gaseous Mo(CH3)3F3
functional: ωB97X-D3(BJ)
net dipole moment: 2.91 D

clean InP(110) surface, reaction AsH2C(CH3)3(g) → AsH2* + C(CH3)3* (dissociative adsorption; AsH2 goes to the In atom and C(CH3)3 to the P atom) at two bonded surface atoms (bare In and bare P), 1.47 nm² cell
functional: r2SCAN+rVV10
remark: not checked against measurements
pre-reaction adsorption energy, negative when bound: -1.00 eV
energy change on going from the separated reactants to the product: -1.34 eV

amorphous indium gallium zinc oxide with an atomic ratio of In:Ga:Zn = 2:1:3, Ga atom (bonded to 4 O; 3.82 Å from the defect) at an O vacancy (charge 0; the missing O was bonded to 1 In and 2 Zn; nearest metals Zn at 1.2 Å, In at 1.8 Å, Zn at 2.5 Å, Zn at 3.3 Å and Zn at 3.3 Å)
functional: HSE06 on r2SCAN geometries
remark: such values missed their lab check; a learned potential made the glass
nuclear quadrupole coupling constant C_Q of ⁷¹Ga: -13.1 MHz

disilicon dinitride oxide in Cmc2<sub>1</sub>, defect pair of an O-on-N antisite defect and a N-on-O antisite defect (O<sub>N</sub>–N<sub>O</sub>), charge +1, spin 1/2, about C1 symmetry, nucleus: N with 3 Si at 1.70 to 1.74 Å, 2.68 Å from the atom with the most spin
functional: DFT-HSE06
p contribution to the site's PAW-sphere spin magnetisation: 0.039 electrons

excess Au atom in non-crystalline HfO<sub>2</sub>, charge +1, mean over cells' lowest sites
functional: DFT-r2SCAN
remark: a learned potential made the glass
electrons lost by Au according to Bader charge analysis: 0.41 e
net spin moment: 0.0 μ_B

gaseous InMe(acac), name: (acetylacetonato)(methyl)indium
functional: binary-encounter-Bethe (BEB) theory on G0W0 levels//ωB97X-D3(BJ)
remark: not checked against measurements
k<sub>iz</sub> (Maxwellian, T<sub>e</sub> = 2 eV): 9.7e-16 m³/s
k<sub>iz</sub> (Maxwellian, T<sub>e</sub> = 3 eV): 6e-15 m³/s
k<sub>iz</sub> (Maxwellian, T<sub>e</sub> = 5 eV): 3.4e-14 m³/s
k<sub>iz</sub> (Maxwellian, T<sub>e</sub> = 10 eV): 1.6e-13 m³/s

indium zinc oxide (amorphous, 1 In per 1 Zn), In atom (bonded to 4 O; to 5 O without the defect; 2.40 Å from the defect) at an O vacancy holding one H (charge -1; as H on metal; the missing O was bonded to 1 In and 2 Zn; nearest metals Zn at 1.8 Å, In at 2.4 Å, Zn at 2.4 Å, In at 3.4 Å and Zn at 3.7 Å)
functional: DFT-r2SCAN
remark: not checked against measurements; a learned potential made the glass; it may ionize in a larger cell; metals trap two of the electrons, and in HSE06 such forms are almost never as stable as charge +1; without the cell's charged background, about 0.2 eV higher per unit of positive charge; with the core hole its sign may differ
initial-state contribution to the In 1s binding energy shift from the average over In atoms in the defect-free film: 0.11 eV
initial-state contribution to the In 1s binding energy shift, referenced to the same atom with no defect present: 0.26 eV

gaseous Cr(C2H4)(CO)5, name: pentacarbonyl(ethylene)chromium
functional: ωB97X-D3(BJ)
minimum center–ligand bond length r(Cr–C): 1.873 angstrom
center-to-ligand d<sub>max</sub>(Cr–C): 2.292 angstrom
smallest ∠(C–Cr–C): 87 deg
largest carbon–chromium–carbon bond angle: 177 deg
smallest C-Cr-C2H4 angle: 89 degrees
largest C-Cr-C2H4 angle: 180 degrees

capacitor at V = 0 (film: wurtzite Zn<sub>0.67</sub>Mg<sub>0.33</sub>O (0001), both electrodes: IrAl (001) with Al termination), 8 cation planes thick, ordered alloy with zigzag chains of the rarer cation, CsCl-type IrAl strained to fit the film, single domain
functional: PBEsol on r2SCAN+rVV10 geometries
remark: not checked against measurements; the electrode is strained by up to 6.2%; an interface reacted; a band edge is near the Fermi level in r2SCAN+rVV10, so carriers may spill into the film
E<sub>z</sub> in the film (+z along the out-of-plane polarization): 3.2 MV/cm

4H-carborundum, defect pair of a C-on-Si antisite defect and a B dopant on a Si site (C<sub>Si</sub>–B<sub>Si</sub>), 4H polytype, charge +1, on the Si site with 4 C at 1.88 to 1.89 Å, atom: C with 4 C at 1.50 to 1.86 Å, part of the defect
functional: r2SCAN ΔSCF
remark: such values missed their lab check
C 1s core-level shift with respect to the site-averaged pristine bulk value: 3.99 eV
initial-state contribution to the C 1s core-level shift relative to the average over C sites in the perfect crystal: 4.19 eV
final-state relaxation contribution to the C 1s BE shift from the perfect-lattice C site average: -0.20 eV

gallium zinc oxide (amorphous, 5 Ga per 1 Zn), O atom (neighbours Ga at 1.81 Å (which has 4 O), Ga at 1.96 Å (5 O), Ga at 2.00 Å (5 O)), defect-free, quenched sample 6, 1 eV broadening, energy scale calibrated to ZnO's measured peak
functional: LAK with a full core hole on r2SCAN geometries
remark: not checked against measurements; a learned potential made the glass
O K-edge σ<sub>abs</sub> at peak 1 of 3: 1.28 Mb
oxygen K-edge photoabsorption cross section at peak 2 of 3: 0.72 Mb
absolute height of the 3rd of 3 oxygen K-edge absorption peaks: 0.45 Mb

zinc-blende GaAs in F-43m, interstitial C, neutral, 2 unpaired electrons, 1e20 defects/cm³
functional: PBEsol (partly with r2SCAN force constants) + T-matrix and Boltzmann transport
remark: the same calculation in r2SCAN missed its lab check; leaves out scattering by the defect's spin or reorientation; from a small supercell, whose images affect the defect strongly
200 K lattice thermal conductivity: 29.4 W/(m K)
400 K lattice thermal conductivity: 16.4 W/(m K)
600 K lattice thermal conductivity: 11.4 W/(m K)

alpha-cristobalite SiO<sub>2</sub> (101) surface carrying 4.9 × 10¹⁴ single silanols/cm², band of the bend of OH bonded to Si (mixed with the Si-O stretch of O bonded to Mo and Si; 2 modes per cell) at the reacting site before the step O-Mo(NMe2)3* → O-MoH(NMe2)2* + MeN=CH2 (earlier: Mo(NMe2)4 binds at O-H and loses NMe2 as HNMe2), 1.6 nm² cell
functional: r2SCAN+rVV10
remark: such values missed their lab check in r2SCAN+rVV10
harmonic wavenumber of the lowest mode in the band: 1025 cm-1
harmonic vibrational frequency of the band's highest mode: 1039 cm-1
harmonic vibrational wavenumber for light polarised along the surface normal: 1036 cm-1
harmonic IR band position for light polarized parallel to the surface: 1031 cm-1

the aqueous cleavage of the Si-Si bond of SiF-Si at a corner of a ten-atom cage cut from silicon and capped with H, as on a (111) face (a cluster model of silicon) by HF2⁻ with NH4⁺, 3 further explicit waters, etchant at 1 mol/L, its parts already together, associative path
functional: ωB97M-V/SMD//B3LYP-D4
remark: this method missed its lab check; no saddle was found, so a constrained structure stands in for it
ΔG(TS2, Si–Si cleavage) vs. separated reactants at 25 °C: 82.9 kJ/mol

tungsten silicide in I4/mmm, Re dopant on a W site (Re<sub>W</sub>), rich limits set by the pure elements or spontaneous vacancies, ignoring other compounds
functional: optB86b-vdW on r2SCAN geometries
remark: not checked against measurements; may not be converged with the cell's size
heat of solution of bulk rhenium at the W-rich limit: 0.12 eV
heat of solution of bulk rhenium at the Si-rich limit: -0.81 eV

titanium monocarbide in Fm-3m, V_C–Ar complex
functional: DFT-r2SCAN
remark: not checked against measurements; the lowest interstitial has a host atom off its site, which may take a high barrier to reach
log₁₀(N<sub>vac</sub>/N<sub>host</sub>) for a trapped Ar fraction of 0.5 at T = 100 °C: -53.7
log₁₀(N<sub>vac</sub>/N<sub>host</sub>) for a trapped Ar fraction of 0.5 at T = 400 °C: -29.3
log₁₀(N<sub>vac</sub>/N<sub>host</sub>) for a trapped Ar fraction of 0.5 at T = 800 °C: -17.8

Sn-doped MgZnO<sub>2</sub> (Pmc2₁) with 3.12% of the Zn sites replaced by Sn (6.6×10²⁰ cm⁻³), ordered alloy, periodic array of neutral dopants, at the undoped r2SCAN lattice, no spin-orbit coupling
functional: DFT-r2SCAN
remark: not checked against measurements; one dopant per cell can't show mixed charge states
number of free carriers per dopant atom in the host bands: 0.00

diamond-cubic germanium, interstitial vanadium atom, at the measured lattice, charge +2, spin 3/2, about Td symmetry, nucleus: Ge with 4 Ge at 2.45 to 2.52 Å and 1 V at 2.86 Å, 2.86 Å from the atom with the most spin, mean of 6 alike
functional: DD-PBE0 on HSE06 geometries
spin-up minus spin-down electron count in the atom's Voronoi cell: 0.054 electrons

P-4m2 phase of InAlP<sub>2</sub> in which silicon substitutes for 12.5% of the indium atoms (1.4×10²¹ dopants per cm³), ordered alloy, periodic array of neutral dopants, at the undoped r2SCAN lattice, no spin-orbit coupling
functional: DFT-r2SCAN
remark: the same calculation in HSE06 missed its lab check
rigid-band electron optical effective mass of the undoped host at equal carrier density: 0.446 m_e
ħω_p (unscreened, undoped host in the RBA, equal electron density): 2.05 eV

reaction CuI* + H* → Cu* + HI* on Al/Cu-terminated η2-CuAl(001) (axes b < c < a)
functional: RPBE//rev-vdW-DF2
remark: this method puts whole depositions too far uphill
reaction energy E<sub>rxn</sub>, non-interacting separate adsorbates: 2.01 eV

a shorted capacitor of tetragonal (P4mm) KNbO3 (001) between Ag(001) electrodes, 17 cation planes thick, ending in NbO2, fcc Ag strained to fit the film, started as one domain, polarity named as it started, planes counted from the interface that the polarization points away from
functional: r2SCAN+rVV10
remark: not checked against measurements; the film split into two opposed domains, so its polarization and field are only means
out-of-plane polar cation–anion displacement in cation layer 1: 0.24 angstrom
out-of-plane polar cation–anion displacement in cation layer 2: 0.14 angstrom
out-of-plane polar cation–anion displacement in cation layer 3: 0.20 angstrom
out-of-plane polar cation–anion displacement in cation layer 4: 0.11 angstrom
out-of-plane polar cation–anion displacement in cation layer 5: 0.16 angstrom
out-of-plane polar cation–anion displacement in cation layer 6: 0.09 angstrom

the first transition state in the aqueous cleavage of the Zr-O bond of Zr(OSiH3)2(OH)-OSiH3 (a cluster model of a silicate of Zr) by HF, 3 further explicit waters, etchant at 1 mol/L, a path on which the metal first binds the new group; at this point: Zr-F forms
functional: ωB97M-V/SMD//B3LYP-D4
Zr(central)–O(leaving) Wiberg index: 0.82
intrinsic atomic orbital partial charge on the central zirconium atom: 1.74 e
IAO charge q(O) of the leaving atom: -0.92 e
Zr-F Wiberg bond order (forming bond): 0.14

amorphous indium gallium zinc oxide with an atomic ratio of In:Ga:Zn = 5:1:6, O atom (bonded to 1 In, 1 Ga and 1 Zn; to 1 In, 1 Ga and 2 Zn without the defect; 3.62 Å from the defect) at interstitial H (charge +1; as a hydroxyl; nearest metals Zn at 2.4 Å, Zn at 2.4 Å, In at 2.6 Å, Ga at 2.7 Å and In at 2.9 Å)
functional: DFT-r2SCAN
remark: not checked against measurements; a learned potential made the glass; without the cell's charged background, about 0.2 eV higher per unit of positive charge; with the core hole its sign may differ
initial-state contribution to the O 1s binding energy shift from the average over O atoms in the defect-free film: -0.09 eV
initial-state contribution to the O 1s binding energy shift, referenced to the same atom with no defect present: -0.10 eV

Ta4N3 in I4/mmm, interstitial Cr, vacancy-ordered rock-salt structure
functional: DFT-r2SCAN
remark: not checked against measurements; the ideal crystal is unstable in this method
dissolution energy of Cr, referenced to bulk Cr: 6.28 eV